DFT results

Q: What does PET-OMat-S (machine-learned potential) give for Hf3Zr6Ti3Fe2Se4 [P31m]?
A: The formation energy is -0.58 eV per atom.

Q: What does HSE06 give for a BaMgY2O5(100) slab [Immm] (3.8 Å film)?
A: The ionization potential is 5.08 eV.